Calculated properties

When W-substituted orthorhombic Pca2_1 Hf₀.₅Zr₀.₅O₂ (W on 6.25% of cation sites) compensated by vacancies on 3.12% of cation sites (no applied stress, one SQS realization with cell contents Zr₁₅Hf₁₄W₂O₆₄) is calculated with DFT-PBEsol, the mean static permittivity (at fixed strain) is 25.2, the static permittivity along the long axis a (at fixed strain) is 22.9, the static permittivity along b (at fixed strain) is 26.6 and the static permittivity along the polar axis c (at fixed strain) is 26.2.